1. o-HfO2 (Pca21), oxygen self-interstitial adjacent to substitutional silicon on the hafnium site, spin-1/2 center with charge +1 and roughly C1 symmetry: r2SCAN on HSE06 geometries (remark: the electron may be partly the host's own) combined contribution of all hafnium atoms to the net spin magnetisation 0.00 electrons, combined contribution of all oxygen atoms to the net spin magnetisation 1.00 electrons, combined contribution of all silicon atoms to the net spin magnetisation -0.01 electrons
2. ordered Hf0.5Zr0.5O2 (Pc), vacancy on the oxygen sublattice adjacent to substitutional magnesium on the hafnium site, polar orthorhombic, layer-by-layer Hf/Zr ordering on (001), defect charge -1, total spin 1/2, O site (nearest neighbors: 2 Hf + 1 Zr, avg. 2.11 Å), defect point group ≈ C1: DD-PBE0 on HSE06 geometries combined contribution of all hafnium atoms to the net spin magnetisation 0.19 electrons, combined contribution of all magnesium atoms to the net spin magnetisation 0.11 electrons, combined contribution of all oxygen atoms to the net spin magnetisation 0.36 electrons, combined contribution of all zirconium atoms to the net spin magnetisation 0.33 electrons